{"formula": "hydroxylated α-cristobalite SiO2(101) (single silanols, 4.9 OH/nm²)", "case": "band of the rock of CH2 bonded to C and O (mixed with the O-C stretch of CH2 bonded to C and O; the 2nd highest in wavenumber of 3 such; one mode per cell) at the reacting site after the step O-HfCl3* + glycol → O-HfCl2(OCH2CH2OH)* + HCl (earlier: HfCl4 binds at O-H and loses Cl as HCl), simulation cell of 1.6 nm²", "xc": "DFT (PBEsol)", "remark": "not checked against measurements; another conformer than in r2SCAN+rVV10; the product may have lower forms; rough, from few k-points", "infrared band strength per cell, summed over the two in-plane axes [km/mol]": 18}
{"formula": "bare Ru(0001) surface", "case": "band of the symmetric Ru-O stretch of O bonded to C and two Ru (mixed with the skeletal bend at Ru bonded to O and 9 Ru; one mode per cell) at the reacting site after the step OMe* → H2C=O* + H* (earlier: OMe is adsorbed alone), simulation cell of 1.0 nm²", "xc": "DFT (PBEsol)", "remark": "not checked against measurements; the product may have lower forms", "integrated IR absorption intensity per cell, polarised along the surface normal [km/mol]": 2.4}
{"formula": "H-terminated Si(100)-(2×1) (one H per dimer atom)", "case": "band of the rock of CH3 bonded to O (4 modes per cell) at the reacting site after the step Si-H* + SiPh(OMe)3 → Si-SiPh(OMe)2* + MeOH, simulation cell of 1.2 nm²", "xc": "DFT (PBEsol)", "remark": "not checked against measurements; the product may have lower forms", "integrated IR absorption intensity per cell, polarised along the surface normal [km/mol]": 3.8}
{"formula": "a-InGaZnO4 with 6.9 surface OH sites per nm²", "case": "band of the antisymmetric C-H stretch of CH3 bonded to C (6 modes per cell) at the reacting site before the step O-SiH2(NHtBu)* + H2O → O-SiH2(OH)* + tBuNH2 (earlier: SiH2(NHtBu)2 binds at O-H and loses NHtBu as tBuNH2), simulation cell of 1.2 nm²", "xc": "rev-vdW-DF2", "remark": "not checked against measurements; one small patch, and a learned potential made the glass", "integrated IR absorption intensity per cell, polarised along the surface normal [km/mol]": 81}
{"formula": "β-Si3N4(0001) (NH2: 6.0 nm⁻², NH: 6.0 nm⁻²)", "case": "band of the N-H stretch of hydrogen-bonded NH2 bonded to Hf and Si (one mode per cell) at the reacting site before the step N-HfCl(NH2)2* + NH3 → N-Hf(NH2)3* + HCl (earlier: HfCl4 binds at N-H and loses Cl as HCl, then NH3 replaces the grafted group's Cl with NH2, releasing HCl (twice)), simulation cell of 1.5 nm²", "xc": "rev-vdW-DF2", "remark": "not checked against measurements", "integrated IR absorption intensity per cell, polarised along the surface normal [km/mol]": 14}